Simulation summary

Formula, Space group, Method, Remark, Mixing enthalpy with respect to P4/nmm CsLiBr2 and P4/nmm CsLiCl2 [meV atom⁻¹]
Cs2Li2BrCl3, P-4m2, DFT-PBEsol, doubtful: the cell and its end members may not have kept one structure, 9.119